Computed values

Calculations on the reaction O-HfCl3* + tBuOH → O-HfCl2(OtBu)* + HCl (co-reactant's ligand exchange; following O-H* + HfCl4 → O-HfCl3* + HCl; the grafted Hf is bonded to one O and one OH of the surface) on α-cristobalite SiO2(101) surface with a single-silanol density of 4.9 nm⁻² (cell cross-section 1.63 nm² parallel to the surface) with rev-vdW-DF2//r2SCAN+rVV10 (remark: not checked against measurements) yield an E_ads before reaction (negative = bound) of -1.04 eV, an energy change on going from the separated reactants to the separated products of 0.04 eV, a reaction energy from separated reactants to separated products, best site found of -0.15 eV, an energy of reaction from isolated reactants to adsorbed products, before any product desorbs of -0.36 eV and a product desorption energy of 0.40 eV.

Calculations on the reaction GeH4(g) → GeH3* + H* (dissociative adsorption) at the two atoms of one dimer (bare Si and bare Si) on clean Si(001)-2x1 with its in-plane lattice constant changed by −1.5% (cell cross-section 2.29 nm² parallel to the surface) with HSE06-D3(BJ)//r2SCAN+rVV10 (remark: not checked against measurements) yield an E_ads before reaction (negative = bound) of -0.56 eV and an energy change on going from the separated reactants to the product of -2.44 eV.